Simulation summary

Formula; Space group; Functional; Remark; Result
orthorhombic GaSb₃Se₆; Cmc2₁, No. 36; r2SCAN; -; band gap Eg neglecting spin-orbit coupling (r2SCAN) 1.07 eV
Ca3SnSe4; Cmmm; r2SCAN+rVV10; -; "rate of change of the band gap with pressure -90.0 meV/GPa; theoretical band gap volume deformation potential 4.86 eV; theoretical dE_g^dir/d ln V 0.60 eV; incompressibility K 54.0 GPa"
monoclinic Tl₃ErBr₆; C2, No. 5; r2SCAN+rVV10 shifted to the HSE06 gap; 4f levels left out; "optical absorption edge at 1 μm⁻¹ (direct transitions only) 4.24 eV; theoretical optical absorption onset relative to Eg 0.37 eV; optical absorption edge at 10 μm⁻¹ (direct transitions only) 4.44 eV; direct absorption coefficient at 589 nm 0.00 per μm; maximum theoretical PV efficiency for a 0.5-micrometer-thick absorber (direct absorption only) 0.0 %"
rhombohedral RbPt₂Se₃; R-3m, No. 166; HSE06; -; theoretical band gap Eg 1.68 eV
orthorhombic MgNiMnO(PO₄)₂; Pnma, No. 62; r2SCAN+U; -; "hole effective mass along the b axis 4.8 mₑ; mh* (∥ a) 34 mₑ"
monoclinic Ti₄Mn₂Zn₃C₃; C2/c, No. 15; r2SCAN; -; g(EF) 0.36 per eV per atom
NiNb2O6; C2/m; r2SCAN+U; -; "conduction-band effective mass along b 0.67 mₑ; me* (2° from [001]) 2.3 mₑ; conduction-band effective mass 2° off the bc-plane normal 22 mₑ"
monoclinic Hf₂IrPd; C2/m, No. 12; r2SCAN; -; "single-crystal elastic constant C11 278 GPa; single-crystal elastic constant C12 148 GPa; single-crystal elastic constant C13 148 GPa; single-crystal elastic constant C22 160 GPa; single-crystal elastic constant C23 145 GPa; single-crystal elastic constant C33 262 GPa"
monoclinic RbK₂GaI₄; P2/m, No. 10; r2SCAN+rVV10; -; effective mass of electrons 0.64 mₑ
triclinic C₁₀H₇BrClNO; P-1, No. 2; r2SCAN+rVV10; -; effective mass of electrons 7.50 mₑ
Hf3Nb2In3; Immm; r2SCAN; -; average interband ε₂ between 800 and 2500 nm 38
Na6Br5Cl; C2/m; r2SCAN+rVV10; -; "main component Vzz of the EFG tensor at Cl 0.036 ×10²¹ V/m²; asymmetry parameter η of the Cl EFG tensor 0.60; magnitude of CQ(Cl) 0.072 MHz; highest pure quadrupole resonance frequency of chlorine 0.038 MHz"
tetragonal La₂Cu₃AuAl₄; P-4m2, No. 115; r2SCAN; -; "average La Bader charge 1.49 e; average Cu Bader charge -1.65 e; average Au Bader charge -2.16 e; average Al Bader charge 1.03 e"
monoclinic Ba₂Sn₂S₅; C2/m, No. 12; r2SCAN+rVV10; -; "free-carrier plasma frequency 0.31 eV; root mean square (RMS) electron velocity on the Fermi surface 1.82 ×10⁵ m/s; minimum plasma frequency 0.16 eV; maximum plasma frequency 0.44 eV; product of bulk resistivity and mean free path (ρ0λ) along the optimal axis 617 ×10⁻¹⁶ Ω m²"
tetragonal LaSc₄Pd₅; P4/mmm, No. 123; r2SCAN; -; "interband imaginary permittivity ε″ at 3 eV 5.8; interband imaginary permittivity ε″ at 5 eV 12"
Sc5AsP4; I4/m; r2SCAN; -; bulk modulus B 100 GPa